{"formula": "MnFe2Si3", "sg": "Cmmm", "xc": "DFT (PBEsol)", "vL (polycrystal) [km s⁻¹]": 7.864, "aggregate shear-wave velocity VS [km s⁻¹]": 4.486, "Debye temperature from elastic wave velocities [K]": 633.5}